Simulation summary

Crystal; Functional; Remark; Formation energy of the defect [eV]
fourfold F beside Si in HfO2 at Δμ(O) = −3 eV; VASP (PBEsol, Makov-Payne); Fermi level 2 eV below the conduction edge; 1.26